Calculated properties

Compound & Symmetry & System & Theory & Result \\
\hline
FeIr7 & Fm-3m & neutral H interstitial, 32-atom cell & PBEsol & largest shift of a host atom 0.079 Å \\
TlCuBiCl6 & C2 & (100) surface, 3.5 Å film & r2SCAN & ionization potential 6.77 eV \\